First-principles data

| Compound | System | Method | Remark | Quadrupole coupling C_Q of ¹⁷O [MHz] |
|---|---|---|---|---|
| amorphous InGaZnO4 (cooled at 3 K/ps) | O atom (bonded to 1 In, 2 Ga and 1 Zn; 2.96 Å from the defect) at interstitial H (charge -1; as H on metal; nearest metals Zn at 1.6 Å, Zn at 1.8 Å, Ga at 2.8 Å, Ga at 3.0 Å and In at 3.1 Å) | HSE06 on r²SCAN geometries | such values missed their lab check; a learned potential made the glass; usually not the lowest form at this charge | -4.33 |